Calculated properties

Formula	Space group	Case	Functional	Density of electronic states g(E) within roughly 0.2 eV on either side of the Fermi level [states/eV per atom]
ScW	P4/nmm	(101) surface, 11.8 Å film	r2SCAN+SOC	1.125
(100) tetragonal BaIr₂Sn₂ surface	P4/nmm, no. 129	4.5 Å film	HSE06	0.387